{"compound": "Sr3In11", "space_group": "Immm", "system": "r2SCAN structure, axes a < b < c", "method": "HSE06 + Boltzmann transport with a constant mean free path", "remark": "the same calculation in r2SCAN missed its lab check", "apparent carrier density from the size of the mean Hall coefficient at 295 K [×10²² cm⁻³]": 8.96, "Hall mobility at 295 K per nm of mean free path [cm²/(V s)]": 0.331}
{"compound": "alpha-gallium mononitride", "system": "nitrogen antisite on the gallium site (N_Ga), charge +1, spin 1/2, about C3v symmetry, nucleus: Ga with 4 N at 1.87 to 1.96 Å, 3.51 Å from the atom with the most spin, mean of 3 alike", "method": "PBEsol on HSE06 geometries", "quadrupole coupling eQVzz/h of ⁶⁹Ga [MHz]": -19.1, "net spin on the atom (in its Voronoi cell) [electrons]": 0.004}
{"compound": "amorphous multicomponent oxide with In, Ga and Zn cations in a mole ratio of 1:1:4", "system": "O atom (bonded to 1 Ga and 3 Zn; 2.97 Å from the defect) at an O vacancy holding two H (charge +2; as one H on metal and a hydroxyl; the missing O was bonded to 4 Zn; nearest metals Zn at 2.0 Å, Zn at 2.3 Å, Zn at 2.3 Å, Zn at 2.3 Å and Zn at 3.5 Å)", "method": "DFT (r2SCAN)", "remark": "not checked against measurements; a learned potential made the glass; without the cell's charged background, about 0.2 eV higher per unit of positive charge; with the core hole its sign may differ", "initial-state O 1s binding-energy shift (relative to its element's mean in the defect-free film) [eV]": 0.26, "initial-state O 1s binding-energy shift (relative to the same atom without the defect) [eV]": 0.27}
{"compound": "amorphous multicomponent oxide with In, Ga and Zn cations in a mole ratio of 1:1:2", "system": "In atom (bonded to 6 O; 3.75 Å from the defect) at an O vacancy holding two H (charge +2; as one H on metal and a hydroxyl; the missing O was bonded to 1 In and 3 Zn; nearest metals Zn at 2.0 Å, Zn at 2.0 Å, In at 2.1 Å, Zn at 2.4 Å and Zn at 3.6 Å)", "method": "LAK on r²SCAN geometries", "remark": "such values missed their lab check, which had only other elements; a learned potential made the glass", "quadrupole coupling C_Q of ¹¹⁵In [MHz]": -273}
{"compound": "polar orthorhombic (Pca21) Hf0.5Zr0.5O2 with Al on 6.25% of the cation sites and compensating vacancies on 1.56% of the O sites", "system": "clamped to the polar phase's (111) plane at +2% biaxial strain, in its own lowest orientation, one quasi-random Hf15Zr15Al2O63 cell", "method": "r²SCAN+rVV10", "volume per cation site [Å³]": 33.80, "mean in-plane stress (positive if tensile) [GPa]": 3.4}
{"compound": "supported Mg_2 cluster on bare c-TaN(100) with a distorted substrate", "system": "lowest in energy among the flat-lying isomers", "method": "DFT (PBEsol)", "remark": "a soft, vacancy-free slab, unlike the real crystal", "shortest Mg-Mg distance within the cluster [Å]": 3.05, "shortest distance to a surface N atom [Å]": 2.15, "net Hirshfeld spin moment on the cluster [μB]": 0.0, "adhesion energy against the free cluster frozen in this shape (positive if bound) [eV]": 2.92}
{"compound": "amorphous oxide of In and Zn in the atomic ratio 1:5", "system": "O atom (bonded to 4 Zn at 1.89 to 2.39 Å), quenched sample no. 2, free of defects", "method": "DFT (r2SCAN)", "remark": "such values missed their lab check; a learned potential made the glass", "quadrupole coupling C_Q of ¹⁷O [MHz]": 2.98, "field-gradient asymmetry η": 0.23}
{"compound": "gas-phase dissociative electron attachment e⁻ + nPrSH → C2H5⁻ + CH2SH", "system": "parent molecule: 1-propanethiol", "method": "B2GP-PLYP-D3(BJ)//ωB97X-D3(BJ)", "remark": "not checked against measurements", "thermochemical threshold energy at 0 K [eV]": 3.74}
{"compound": "rutile germanium(IV) oxide", "system": "pair made of a germanium-site vacancy and fluorine incorporated on the oxygen sublattice (V_Ge–F_O), -2 charge state, S = 1/2, symmetry close to Cs", "method": "r²SCAN on HSE06 geometries", "net spin on all the F atoms [electrons]": 0.00, "net spin on all the Ge atoms [electrons]": -0.03, "net spin on all the O atoms [electrons]": 1.02}
{"compound": "the reaction AlClF* → AlCl* + F* on Al-terminated γ-TiAl(110)", "method": "rev-vdW-DF2", "remark": "this method puts whole depositions too far uphill", "reaction energy (each species adsorbed separately) [eV]": 0.37}
{"compound": "Ta monomer on Mo(110)", "system": "before reaction with the surface", "method": "r²SCAN+rVV10", "remark": "this method missed its lab check", "binding energy against the free atom (positive if bound) [eV]": 7.08}
{"compound": "amorphous InGaZnO4 of low density (5.24 g/cm³)", "system": "Zn atom (bonded to 4 O; 3.66 Å from the defect) at interstitial H (charge -1; as a hydroxyl; nearest metals Zn at 2.4 Å, In at 2.6 Å, In at 3.0 Å, Ga at 3.2 Å and Ga at 3.2 Å)", "method": "DFT (r2SCAN)", "remark": "not checked against measurements; a learned potential made the glass; metals trap two of the electrons, and in HSE06 such forms are almost never as stable as charge +1; includes a lasting rearrangement of the glass; without the cell's charged background, about 0.2 eV higher per unit of positive charge; with the core hole its sign may differ", "initial-state Zn 1s binding-energy shift (relative to its element's mean in the defect-free film) [eV]": 0.15, "initial-state Zn 1s binding-energy shift (relative to the same atom without the defect) [eV]": 0.08}
{"compound": "amorphous Si42C10O64 cell representing H-free SiOC with 9 at.% C", "system": "one CO2 molecule, at one cell's limiting aperture, a ring window of 7 Si and 7 O atoms, centered 2.27 Å from the closest atom of the undeformed glass, nearest contact C–O 2.43 Å", "method": "r²SCAN+rVV10", "remark": "not checked against measurements; the glass is a bond-switching model; for the intact gas, which may also react with the glass", "barrier to permeation (highest point of the easiest path through the glass, relative to the free gas) [eV]": 0.64, "barrier to diffusion (highest point of the easiest path through the glass, relative to the lowest site) [eV]": 1.17, "zero-point correction to the barrier to permeation [eV]": 0.05}
{"compound": "zinc-blende boron monophosphide", "space_group": "F-43m, cubic", "system": "carbon incorporated on the boron sublattice (C_B), electrically neutral, paramagnetic with 1 unpaired e⁻", "method": "HSE06 (partly with r²SCAN force constants) + T-matrix and Boltzmann transport", "remark": "the same calculation in r2SCAN missed its lab check; leaves out scattering by the defect's spin or reorientation; from a small supercell, whose images affect the defect strongly", "threshold defect concentration (lowering the lattice thermal conductivity at 300 K by 10%) [cm⁻³]": 6.1e+19, "threshold defect concentration (lowering the lattice thermal conductivity at 300 K by 50%) [cm⁻³]": 8.1e+20}
{"compound": "bulk GaN (P63mc) in which tin occupies 6.25% of the gallium positions (impurity density 2.7×10²¹ cm⁻³)", "system": "neutral dopants in a periodic supercell, undoped r2SCAN lattice parameters, without SOC", "method": "DFT (r2SCAN)", "remark": "not checked against measurements", "band velocity relative to the undoped band's (corrected for the array's band folding, at the Fermi surface)": 0.88, "spectral weight kept by the unfolded band (at the Fermi surface) [%]": 73, "share of the band on Sn (at the Fermi surface) [%]": 13, "share of the band on the replaced atom before doping (at the Fermi surface) [%]": 2.2}
{"compound": "hydroxylated α-Al2O3(0001) (5.1 terminal OH/nm², 5.1 bridging OH/nm²)", "system": "surface O atom (bonded to H and Al; level with the surface's top heavy atom; one of 7 alike)", "method": "HSE06 ΔSCF on r²SCAN+rVV10 geometries", "core-level O 1s binding energy (from the vacuum level, calibrated to one measured line) [eV]": 537.01, "core-level O 1s binding-energy shift (relative to the substrate's own line) [eV]": 0.53}